First-principles data

crystal  space group  case  theory  result
Mn  P63/mmc  (0001) surface, 9.9 Å film  LDA  density of electronic states g(E) within roughly 0.2 eV on either side of the Fermi level 1.096 states/eV per atom
Sc-V-Ru compound ScV4Ru5  P4/mmm  (110) face, 8.5 Å thin film  r²SCAN  specific surface energy 2.32 J/m²
platinum telluride PtTe  R-3m  Se-for-Pt substitution, substituted fraction x = 1/14  r²SCAN+rVV10  density of electronic states g(E) within roughly 0.4 eV on either side of the Fermi level 0.443 states/eV per atom
hafnium tantalum boride HfTaB4  P6/mmm  (11-20) face, 9.3 Å thin film  SevenNet-l3i5 (machine-learned potential)  specific surface energy 2.14 J/m²
Hf-Co-Zn compound Hf6CoZn2  P-62m  Nb-for-Hf substitution (13-fold site), 16.7% Nb doping  HSE06  density of electronic states g(E) within roughly 0.4 eV on either side of the Fermi level 0.785 states/eV per atom
hafnium selenide Hf4Se  -  film with its surfaces parallel to the (100) planes, t ≈ 8 Å, outermost Hf atoms replaced with Ti  r²SCAN  workfunction 3.22 eV
(010)-oriented KO3I surface  P2_1/m  9.6 Å thin film  PBEsol  E_vac − E_CBM 3.05 eV
Zr6AuAg  I4/mmm  (100) surface, 4.5 Å film  PET-OMat-S (machine-learned potential)  specific surface energy 1.36 J/m²